Simulation summary

With r2SCAN, we obtain for the P_{O} defect in rutile SnO2 (charge +3, P relaxed off the site, like an interstitial beside a vacancy) a P–O distance for the 3rd nearest O atom among the neighbors of P and of its initial site of 3.71 Å and a P–O bond-stretching force constant (3rd closest O atom among the neighbours of P and of its original site) of -0.6 eV/Å².

With HSE06, we obtain for the Zn_{Ga}-Zn_{Ga} complex in β-Ga2O3 (charge -1, spin 1/2, on the Ga site with 4 O at a mean 1.84 Å and the Ga site with 4 O at a mean 1.84 Å, about Cs symmetry, nucleus: Ga with 6 O at 1.93 to 2.08 Å, 1.97 Å from the atom with the most spin) a ⁶⁹Ga quadrupolar coupling constant CQ of 11.3 MHz, an asymmetry of the EFG tensor of 0.13, a Voronoi atomic spin population ρ of -0.006 electrons, a s-projected spin magnetization within the atom's PAW sphere of -0.004 electrons, a spin-up minus spin-down p occupation in the atom's PAW sphere of -0.007 electrons and an atomic d spin population ρd (PAW sphere) of 0.001 electrons.

Calculations on the Se_{O} defect in monoclinic ZrO2 (on the O site with 3 Zr neighbours at a mean 2.09 Å, net spin 0 μB at charge +8 and 1 μB at charge +7) with r2SCAN + one-dimensional multiphonon theory with HSE06 coupling (remark: it has rearranged away from the named sites; one charge is never the lowest (negative U); an unsure charge correction; other routes probably dominate; depends on where the coupling is taken; such values missed their lab check badly, and real capture can be far faster) yield a σn (direct multiphonon, 300 K, q = +8) of 2.1e-22 cm².

With RPBE//rev-vdW-DF2, we obtain for the reaction CH3OH* → CH2OH* + H* on Mo(110) precovered with 6.2 I per nm² (1.12 nm² cell) (remark: the reactant is unbound in this method, so this means little) an ETS − EIS, with the adsorbed reactant as initial state of 1.34 eV.